Calculated properties

W4Si7Ge (Imm2) was studied in r²SCAN, where its density equals 10.21 g/cm³, its mean distance to the nearest neighbour equals 2.583 Å, its lattice constant a equals 4.563 Å, its lattice constant b equals 9.128 Å, its lattice constant c equals 7.848 Å and its mean distance from Si to its 10 nearest neighbours equals 2.626 Å.